Simulation summary

According to PBEsol, Nb4CN3 (Amm2) (P-6m2 order) (remark: doubtful: it includes the strain energy of another functional's geometry) has an energy relative to the Cmm2 ordering of -0.936 meV per atom.